compound  method  remark  reaction energy (each species adsorbed separately) [eV]
CH₂CHCCH(ads) → CH₂CHCC(ads) + H(ads) on the Ru(10-15) surface  rev-vdW-DF2  not checked against measurements  -0.49